Formula, Space group, Case, Method, Remark, Result
Zr5GaCd2, I4/mcm, -, PET-OMat-S (machine-learned potential), -, lowest optical phonon at the zone centre (negative if imaginary) -27.70 cm⁻¹
C10H10FeN4O10, P-1, -, LDA+U, -, largest spin moment on one atom 3.674 μB
ZrRh2Cu, I4/mmm, -, SevenNet-0 (machine-learned potential), -, lowest optical phonon at the zone centre (negative if imaginary) 102.4 cm⁻¹
CuGaSeTe, R3m, -, DFT-r2SCAN, -, volume 25 Å³/atom
BAl2P2As, P3m1, -, DFT-HSE06, -, calculated band gap 1.7 eV
Fe3CoPt2, P2/m, -3.6% biaxial strain in the (010) plane, PET-OMat-S (machine-learned potential), -, volume 12 Å³/atom
Mg3Y2Lu2Co2, C2/m, C2/m order with 75% unlike pairs, HISS, -, calculated band gap 0.0 eV
Hf2Si (dihafnium silicide), I4/mcm, -, TPSS, -, density of states within about 0.2 eV of the Fermi level 0.388 states/eV per atom
C6H3F3, C2/c, at 3 GPa, HSE12, -, mean electron mass 2.37 m_e
ordered InAs0.75Sb0.25, P-4m2, -, rSCAN, -, energy of formation -0.3 eV/atom
Hf5Mo2, I4/mmm, -, DFT-PBEsol, -, energy of formation 0.0 eV/atom
Pb2SnSSe2, P-3m1, -, AM05, -, lowest optical phonon at the zone centre (negative if imaginary) 50.29 cm⁻¹
BeCd2Se2Te, P3m1, -, DFT-r2SCAN, -, elastic Debye temperature 215.2 K
In2GaB2N5, Cm, -, DFT-r2SCAN, -, mean electron mass 0.23 m_e
Ga6AlP3As4, Imm2, -, PBEsol0, -, calculated band gap 2.5 eV
LuAlB2O6, R-3, +2.4% equibiaxial strain in (0001), HSE06+BSE, doubtful, binding energy of the lowest direct exciton 2.279 eV; energy of the lowest bright exciton 5.595 eV; onset of strong absorption (10 per μm) 5.742 eV; reflectance at 589 nm 9.354 %; refractive index at 589 nm 1.881